Calculated properties

When orthorhombic Hf₂BiKO₆ [Pmm2, orthorhombic] is calculated with PBE (remark: doubtful), the electron band mass is 1.30 m_e.